First-principles data

We ran LDA on chalcopyrite MgSiAs$_2$ (biaxial ε$_∥$ = -3%, (110) plane) and found that its energy relative to the unstrained cell is 12.33 meV/atom and its mean in-plane stress, positive in tension is -2.734 GPa.
When α-Li$_2$O (+4.5% strain along [001], no Poisson relaxation) is calculated with r²SCAN, the energy relative to the unstrained cell is 10.59 meV/atom and the uniaxial stress, positive in tension is 9.284 GPa.
We ran r²SCAN on O2 Te1 Y2 (I4/mmm) (biaxial ε$_∥$ = +1.6%, (110) plane) and found that its energy relative to the unstrained cell is 4.993 meV/atom and its mean in-plane stress, positive in tension is 2.675 GPa.
When Se2 Te1 (C2) (-1% strain applied along the [010] axis) is calculated with r2SCAN+D3(BJ), the energy relative to the unstrained cell is 0.141 meV/atom and the uniaxial stress, positive in tension is -0.157 GPa.
We ran rVV10 on O2 Sc2 Se1 (P$\bar{3}$m1) (-1% strain applied along the [0001] axis) and found that its energy relative to the unstrained cell is 0.844 meV/atom and its uniaxial stress, positive in tension is -1.746 GPa.
When Br2 S2 Zr1 (C2/m) ((001) biaxial strain, ε$_∥$ = +2%, ε$_⊥$ = 0) is calculated with rVV10, the energy relative to the unstrained cell is 5.480 meV/atom and the mean in-plane stress, positive in tension is 1.584 GPa.
When GaAlN2 (Pmmn) (-1% biaxial strain in the (100) plane) is calculated with PET-OMat-S+D3(BJ) (machine-learned potential), the energy relative to the unstrained cell is 3.455 meV/atom and the mean in-plane stress, positive in tension is -6.307 GPa.
When ordered Mg$_{0.5}$Cd$_{0.5}$S$_{0.5}$Se$_{0.5}$ (P3m1) ((0001) biaxial strain, ε$_∥$ = -1.5%, ε$_⊥$ = 0) is calculated with PBEsol+D3, the energy relative to the unstrained cell is 4.785 meV/atom and the mean in-plane stress, positive in tension is -2.140 GPa.
When ordered MgS$_{0.5}$Te$_{0.5}$ (R3m) (biaxial ε$_∥$ = +3%, (0001) plane) is calculated with LAK, the energy relative to the unstrained cell is 13.47 meV/atom and the mean in-plane stress, positive in tension is 2.436 GPa.
We ran MACE-MPA-0 (machine-learned potential) on ordered Cd$_{0.5}$Zn$_{0.5}$S$_{0.5}$Se$_{0.5}$ (Pmm2) (biaxial ε$_∥$ = +1.2%, (001) plane) and found that its energy relative to the unstrained cell is 1.122 meV/atom and its mean in-plane stress, positive in tension is 0.596 GPa.
We ran PET-OMAD-S (machine-learned potential) on Ca1 Hg1 O2 (R$\bar{3}$m) (+3% strain applied along the [11$\bar{2}$0] axis) and found that its energy relative to the unstrained cell is 3.566 meV/atom and its uniaxial stress, positive in tension is 2.187 GPa.
We ran r2SCAN+SOC on ordered Si$_{0.4375}$Ge$_{0.5625}$ (P3m1) (+2.4% strain along [0001], no Poisson relaxation) and found that its energy relative to the unstrained cell is 7.430 meV/atom and its uniaxial stress, positive in tension is 4.507 GPa.
When chalcopyrite ZnSiP2 (I-42d) (+1.6% uniaxial strain along [100], other dimensions held) is calculated with r²SCAN, the energy relative to the unstrained cell is 2.122 meV/atom and the uniaxial stress, positive in tension is 2.343 GPa.
We ran r2SCAN+D3(BJ) on S2 Sn1 (R$\bar{3}$m) (biaxial ε$_∥$ = -1.6%, (0001) plane) and found that its energy relative to the unstrained cell is 6.233 meV/atom and its mean in-plane stress, positive in tension is -2.787 GPa.
When 3R graphite (C) (biaxial ε$_∥$ = -1.2%, (0001) plane) is calculated with vdW-DF3-opt2, the energy relative to the unstrained cell is 10.56 meV/atom and the mean in-plane stress, positive in tension is -16.05 GPa.
We ran MACE-MPA-0 (machine-learned potential) on Co2C (Pnnm) (+1.2% uniaxial strain along [100]) and found that its energy relative to the unstrained cell is 0.619 meV/atom and its uniaxial stress, positive in tension is 1.790 GPa.
When Fe2 In1 Nb1 (Fm$\bar{3}$m) (biaxial ε$_∥$ = +2%, (110) plane) is calculated with MACE-MPA-0 (machine-learned potential), the energy relative to the unstrained cell is 10.37 meV/atom and the mean in-plane stress, positive in tension is 5.292 GPa.
When Ni1 Pd2 Sc3 (P4/mmm) (-2% strain applied along the [110] axis) is calculated with r2SCAN+SOC (remark: doubtful), the energy relative to the unstrained cell is 2.334 meV/atom.
When ordered Ga$_{0.2}$Al$_{0.8}$N (Imm2) (-0.5% strain applied along the [100] axis) is calculated with PET-OMAD-S (machine-learned potential), the energy relative to the unstrained cell is 0.272 meV/atom and the uniaxial stress, positive in tension is -1.559 GPa.
When Cu1 F3 (R$\bar{3}$c) (biaxial ε$_∥$ = -1.2%, (10$\bar{1}$0) plane) is calculated with PBEsol, the energy relative to the unstrained cell is 1.127 meV/atom and the mean in-plane stress, positive in tension is -1.273 GPa.
When Mg2 Sc1 Y3 (P4/mmm) (+3% strain applied along the [100] axis) is calculated with PET-OMAD-S (machine-learned potential), the energy relative to the unstrained cell is 1.038 meV/atom and the uniaxial stress, positive in tension is 0.382 GPa.
When MgZn2SeTe2 (Imm2) (+6.75% shear strain between [100] and [010]) is calculated with r2SCAN+D3(BJ)-ATM+SOC, the energy relative to the unstrained cell is 5.147 meV/atom and the shear stress is 0.887 GPa.
When Al5 Co1 Y1 (P4/mmm) (+2% strain applied along the [100] axis) is calculated with MACE-MPA-0 (machine-learned potential), the energy relative to the unstrained cell is 3.835 meV/atom and the uniaxial stress, positive in tension is 3.550 GPa.
When Br1 F2 Rb1 (R$\bar{3}$m) (biaxial ε$_∥$ = -2.25%, (0001) plane) is calculated with PBEsol+D3(BJ), the energy relative to the unstrained cell is 1.838 meV/atom and the mean in-plane stress, positive in tension is -0.391 GPa.